MACE-MPA-0 (machine-learned potential) gives KLaHf2O6 (Amm2) a volume per atom of 14.1 Å3/atom.
HSE06 gives Au2TlKI4 (I222) ((010) plane strained biaxially by -1.2%) a unit cell dimension a of 8.454 Å, a b of 8.727 Å, a cell parameter along the c axis of 8.951 Å, a calculated density of 5.758 g/cm³, an average distance from each atom to its closest neighbor of 2.828 Å and a shortest center-to-vertex distance in the Tl coordination polyhedron of 3.540 Å.
MACE-MPA-0 (machine-learned potential) predicts that TaV8 (I4/mmm) has a G_Hill of 28.14 GPa, a Young's modulus (Voigt–Reuss–Hill average) of 79.99 GPa, a C11 of 253.8 GPa, a C12 of 122.2 GPa, a C13 of 128.2 GPa and a C33 of 258.7 GPa.
rev-vdW-DF2 predicts that Pt2SnZrSe8 (P1) (+2% biaxial strain in (001), no Poisson relaxation) has an elastic strain energy of 4.890 meV/atom and an avg. in-plane stress (+ = tension) of 1.695 GPa.
MACE-MPA-0 (machine-learned potential) predicts that MnTi3S6 (R-3) (remark: without LO-TO splitting) has an ω_max(Γ) of 356 cm⁻¹.
PET-MAD-S 1.6 (machine-learned potential) gives ordered SnS0.75Te0.25 (Amm2) (remark: doubtful: it relaxed to a cell whose proportions differ from the given one's by over 8%; without LO-TO splitting) an ω_max(Γ) of 242 cm⁻¹.
WC predicts that AgHgSI (Pmma) has a calculated bandgap of 1.14 eV.
r²SCAN gives CrCuTe2 (R-3m) (8 GPa) (remark: doubtful: it relaxed to a cell whose proportions differ from the given one's by over 8%) a calculated bandgap of 0.00 eV.
LAK predicts that PbLa2Nb2O9 (I4/mmm) (remark: doubtful: it includes the strain energy of another functional's geometry) has an E_form of -3.13 eV per atom.
HSE06 predicts that ZrMgAg2SeS3 (Pm) (remark: doubtful: it includes the strain energy of another functional's geometry) has an E_form of -1.03 eV per atom.
r2SCAN+D3(BJ) predicts that zinc metasilicate (Cmcm) has a calculated min. direct gap of 4.019 eV.
N12-SX gives ZnCa2NSb (P21/m) a calculated min. direct gap of 1.285 eV.
rigid-ion Morse (force field) predicts that scheelite-type zirconium germanate ((001) plane strained biaxially by -0.5%) has an elastic strain energy of 1.007 meV/atom and an avg. in-plane stress (+ = tension) of -3.094 GPa.
r²SCAN predicts that Al4RuRh2 (R3m) ((0001) plane strained biaxially by -1%) has a volume per atom of 14.2 Å3/atom.
HSE06 predicts that AlAgPtRh (F-43m) has a lowest Γ-point phonon frequency excluding acoustic modes (imaginary reported as negative) of 107.1 cm⁻¹.
r²SCAN predicts that body-centered cubic niobium ((110) plane strained biaxially by -0.8%) has a density of states within about 0.2 eV of the Fermi energy of 1.471 states/eV per atom, a Fermi-surface average of v_F of 5.778 10⁵ m/s, an elastic strain energy of 0.788 meV/atom and an avg. in-plane stress (+ = tension) of -1.138 GPa.
r²SCAN predicts that Rb2LaReN4 (I-4) has an E_form of -0.75 eV per atom.
rev-vdW-DF2 predicts that MoSeTe (Pm) (-0.5% biaxial strain in the (001) plane) has a volume per atom of 23.3 Å3/atom.
r²SCAN gives MoZrSi2C4 (P3m1) (P3m1 ordering, 10% unlike pairs) (remark: doubtful: the average over energy may be far from the value at the Fermi level itself, and can even change the other way) a density of states within about 0.4 eV of the Fermi energy of 0.265 states/eV per atom.
PET-OMAD-S (machine-learned potential) gives WTaSe5 (C2/c) a volume per atom of 24.6 Å3/atom.
r²SCAN predicts that iron monosilicide (P21/c) (uniaxial strain ε = +1.6% along [100]) has a volume per atom of 10.9 Å3/atom.
optPBE-vdW gives PdFe5Mn2 (Imm2) (remark: not the ground state; doubtful: it includes the strain energy of another functional's geometry) an E_form of 0.12 eV per atom.
PET-OMat-S (machine-learned potential) gives Sc4AgZn2In (R-3m) an E_form of -0.36 eV per atom.
HSE06 predicts that InAsS3Se (P1) has an E_form of -0.27 eV per atom.
r²SCAN predicts that ordered Sn0.5Ge0.5Se (R-3m) has a unit cell dimension a of 4.107 Å, a cell parameter along the c axis of 40.49 Å, a calculated density of 5.884 g/cm³ and an average distance from each atom to its closest neighbor of 2.894 Å.
M08-HX gives ZnAg2Ba2O2Se2 (I4/mmm) a calculated bandgap of 4.32 eV.
PET-OMat-S (machine-learned potential) predicts that Cu4PtSr (P-6m2) has a volume per atom of 16.7 Å3/atom.
HSE06+D3 predicts that C7H7BrN2S (P-1) (1 GPa) has a calculated bandgap of 4.32 eV.
PET-OMat-S (machine-learned potential) predicts that ordered Cu2Cd0.5Hg0.5Cl4 (Amm2) has a lowest Γ-point phonon frequency excluding acoustic modes (imaginary reported as negative) of 20.52 cm⁻¹.
r²SCAN gives TaHfSi3C5 (Cm) a calculated density of 6.912 g/cm³, an average distance from each atom to its closest neighbor of 1.931 Å, a unit cell dimension a of 10.56 Å, a b of 3.221 Å, a cell parameter along the c axis of 8.147 Å and an angle between the a and c axes of the conventional cell of 119.2 deg.
rev-vdW-DF2 predicts that Ge2Bi2S5 (P-3m1) (+2.4% biaxial strain in (0001), no Poisson relaxation) has a photon energy at which the absorption coefficient reaches 10 μm⁻¹ of 1.461 eV, a reflectance R at λ = 589 nm of 53.18 %, a refractive index at 589 nm of 5.716, an extinction coefficient k at 589 nm of 1.930, a refractive index at 193 nm of 0.773 and an extinction coefficient k at 193 nm of 1.399.
r²SCAN predicts that Ni10Pd4CoFe (C2/m) (uniaxial strain ∥ [010]: +1%, transverse dimensions constant) has a net magnetic moment μ of 0.83 μB/atom.